Formula & System & Theory & Remark & Result \\
\hline
β-Ga$_2$O$_3$ & Al replacing Ga next to Ca replacing Ga (AlGa–CaGa), charge +1, spin 1, on the Ga site with 6 O at a mean 2.00 Å and the Ga site with 6 O at a mean 2.00 Å, about C1 symmetry, nucleus: O with 2 Ga at 1.87 to 1.88 Å and 1 Al at 1.90 Å, 5.41 Å from the atom with the most spin & r2SCAN on HSE06 geometries & in a test radical the isotropic part was over 25% off the all-electron value & a$_{iso}$(¹⁷O) -10.4 MHz; anisotropic ¹⁷O hyperfine coupling constant b (A∥ = a + 2b) -9.37 MHz \\
a-C:H (36 at.% H, C$_{96}$H$_{54}$) & reaction C-C + HBr → C-Br + H-C of one molecule with one C-C bond, at one 1.58 Å bond picked for a low transition state, with the attacked C bonded to 4 C, and the leaving C to 1 H and 2 C at angles of 110° and 125° to the bond, at the transition state & r2SCAN+rVV10 & the glass is a bond-switching model; a higher saddle may lie on the way & imaginary normal-mode frequency with the remainder of the glass matrix immobilized 42 cm^-1; distance between the attacked and leaving C atoms 2.82 angstrom; d(C–Br) between the attacked atom and the Br from the molecule 2.66 angstrom; distance of the transferred hydrogen atom from the molecule's bromine atom 2.64 angstrom; distance between the leaving-group carbon and the transferring hydrogen 1.08 angstrom \\